With LAK on r2SCAN geometries, we obtain for an O atom (bonded to 2 In, 1 Ga and 1 Zn; 2.75 Å from the defect) at an O vacancy holding two H (charge 0; as two H on metals; the missing O was bonded to 2 Ga and 1 Zn; nearest metals Ga at 1.9 Å, Zn at 2.1 Å, Ga at 2.5 Å, Ga at 3.1 Å and Zn at 3.4 Å) in glassy InGaZnO₄ (remark: such values missed their lab check; a learned potential made the glass) a ¹⁷O quadrupole coupling constant (C_Q) of -2.50 MHz.